Calculated properties

According to EAM (force field), NiCuAl2 in P-6m2 (remark: doubtful: it relaxed to a cell whose proportions differ from the given one's by over 8%) has a bulk modulus K of 74 GPa.
According to PBEsol+D3, Al2 As2 In2 P1 Sb1 in Pmm2 has a theoretical electronic band gap of 0.32 eV.
According to r²SCAN, C3 Hf1 Mo1 Ta1 in C2 has a theoretical electronic band gap of 0.00 eV.
When unstrained TiO2 (anatase, I41/amd) is measured, a = 3.785, c = 9.514 Å and the density is 3877 kg/m³ (calculated from lattice parameters). At the GGA-PBEsol level, anatase titanium dioxide in I41/amd (under biaxial strain of -2% in the (100) plane) shows a unit cell dimension c of 9.361 Å, a mass density of 3.996 g/cm3, an average distance from each atom to its closest neighbor of 1.907 Å, a minimum first-shell distance around Ti of 1.894 Å, a longest center-to-vertex distance in the Ti coordination polyhedron of 2.002 Å and a (100) out-of-plane strain of 1.670 %.